Calculated properties

At the DFT-r2SCAN level, polar orthorhombic (Pca21) ZrO2 with uncompensated vacancies on 1.56% of the O sites ((001) film at +2% biaxial strain, Zr32O63 cell, single domain, axis 1 the long one and 3 along the polarization as counted from fluorite) (remark: not checked against measurements) shows an elastic constant C44 of 80 GPa, an elastic constant C55 of 63 GPa and an elastic constant C66 of 96 GPa.
At the ωB97M-V//ωB97X-D3(BJ) level, SiF4 + SiH2Cl2 → SiClF3 + SiH2ClF (gas-phase ligand exchange) shows a Eckart tunneling factor at the highest transition state (100 °C) of 1, a Eckart tunneling factor at the highest transition state (200 °C) of 1, a Eckart tunneling factor at the highest transition state (300 °C) of 1 and a Eckart tunneling factor at the highest transition state (400 °C) of 1.
According to DFT-HSE06, an O vacancy near the interface of amorphous HfO2 on amorphous In3GaZn2O8 (0.0 Å into the amorphous HfO2 from interface 2, total charge +1, reaction: H in the O vacancy → the vacancy + H on a nearby anion) (remark: one path at one site in one model; the reactants have a lower arrangement; not checked against measurements) has a forward barrier of 1.32 eV.
At the LAK on r²SCAN geometries level, an O atom (bonded to 2 In and 1 Ga at 1.84 to 2.15 Å) in a-In-Ga-O (cation ratio In:Ga = 2:1) (pristine structure from quench run 1) (remark: such values missed their lab check; a learned potential made the glass) shows a quadrupole coupling C_Q of ¹⁷O of 3.25 MHz.
According to DFT-PBEsol, a 4-atom copper nucleus on the clean α-Al2O3(0001) surface (prior to any reaction with the substrate) (remark: the same calculation in r2SCAN+rVV10 missed its lab check; the flat form isn't level) has an energy of the heaped or upright form less the flat-lying form of 0.58 eV.
According to DFT-r2SCAN, the bcc Mo(110) / Al-terminated θ-CuAl2(110) junction (listed bottom to top, common cell with 11:4 surface unit cells, peak strain 2.6%, successive crystals' close-packed directions rotated 13°) (remark: an idealized interface; a lower structure may exist) has a net Bader charge per area of the lower Mo of -3.2 e/nm² and a net Bader charge per area of the upper CuAl2 of 3.2 e/nm².
At the rev-vdW-DF2 level, Al(CH2CHCH2)I* dissociation into AlI* and CH2CHCH2* on the Al/Co-terminated CoAl(110) surface (remark: an earlier saddle may be higher) shows a Al-C distance in the transition state (breaking bond) of 3.43 Å, a magnitude of the transition state's imaginary frequency (rigid slab) of 37 cm-1, a net Bader charge on the adsorbate in the transition state of 0.24 e and a zero-point correction to the forward barrier of 0.03 eV.
At the DFT-r2SCAN level, C2/m β-Ga2O3 with 4.17% In-for-Ga substitution (1.6×10²¹ dopants per cm³) (r2SCAN cell dimensions of the dopant-free crystal, periodic neutral dopants on 6-coordinate sites with O ligands, local point group m, spin-orbit effects excluded) (remark: not checked against measurements) shows a band velocity relative to the undoped band's (corrected for the array's band folding, conduction band, at the level that one electron per dopant would reach) of 1, a spectral weight kept by the unfolded band (conduction band, at the level that one electron per dopant would reach) of 99 %, a share of the band on In (conduction band, at the level that one electron per dopant would reach) of 3.1 % and a share of the band on the replaced atom before doping (conduction band, at the level that one electron per dopant would reach) of 2.0 %.